DFT results

Within DFT-HSE06, monoclinic CsLa(SO4)2(100) surface [P21/c, #14] (outermost layer Cs, subsurface 2 O, from the bulk band edges) is found to have an ionization potential (IP) of 6.80 eV.
Within r²SCAN with HSE06 band edges, Ag vacancy in AgCd2AlO4 [I-42m] (remark: further charges may be stable) is found to have an acceptor ionization energy (0/-) of 0.93 eV and a (0/-) acceptor level below the conduction band of 0.43 eV.
Within r²SCAN+rVV10, triclinic C20H28N8Na2NiO6(012) surface [P-1, #2] (outermost layer H (out of 3 H), subsurface NH (out of CNH), C (out of C2NH2), CH, CNH2 (out of C2NH2), OH, C (out of CNH), C2O, 2 H (out of 3 H) and Na, from the bulk band edges) is found to have an E_vac − E_CBM of 2.74 eV.
Within DFT-r2SCAN, a pair made of substitutional C on the O site and substitutional N on the O site in monoclinic ZrO2 [P21/c, #14] (remark: C_O–N_O(+7) may not be converged; a level of C_O–N_O may be missing) is found to have a (7+/5+) transition level above the valence band of -0.41 eV.